At the DFT-HSE06 level, the (10-10) surface of Sc3NiAl5 in P-62m (5.8 Å film) shows a calculated Eg of 0.0 eV. According to PBE0, orthorhombic HfZr3O8 in C222 has a calculated Eg of 6.4 eV. At the EV93 level, monoclinic TaW2Mo8(110) in C2/m (4.1 Å slab) shows a calculated Eg of 0.0 eV. According to HISS, hexagonal HfV6Ge6 in P6/mmm has a calculated Eg of 0.0 eV. According to DFT-HSE06, Zn4As7P in P1 has a calculated Eg of 1.7 eV. According to DFT-PBEsol, monoclinic Sc4FeGa in C2/c has a calculated Eg of 0.0 eV. According to DFT-PBEsol, orthorhombic Pb2Si2GeC3 in Amm2 has a calculated Eg of 0.0 eV. At the DFT-HSE06 level, monoclinic Sr3Ga2P4 in C2/c shows a calculated Eg of 1.8 eV. At the BEEF-vdW level, rhombohedral BaMgAu2 in R-3m shows a calculated Eg of 0.0 eV. According to DFT-r2SCAN, monoclinic Cs2AgCoI5Cl in Cm has a calculated Eg of 0.7 eV. According to HSEsol, hexagonal V4N2PAs(11-20) in P-6m2 (7.5 Å slab) has a calculated Eg of 0.0 eV. According to optB88-vdW, orthorhombic TaSi in Pnma has a calculated Eg of 0.0 eV. According to HSEsol, tetragonal YRh2B2C in I4/mmm has a calculated Eg of 0.0 eV. At the DFT (LDA) level, hexagonal HfNbCSn(11-20) in P63mc (8.1 Å slab) shows a calculated Eg of 0.0 eV. According to DFT-r2SCAN, hexagonal Nb4AuSiC2(11-20) in P-6m2 (4.8 Å slab) has a calculated Eg of 0.0 eV. According to PBEsol+DMFT, a (001) slab of VSiO3 (thickness ≈ 10 Å, indices referred to the ordered cell) (remark: not the ground state) has a calculated Eg of 0.7 eV.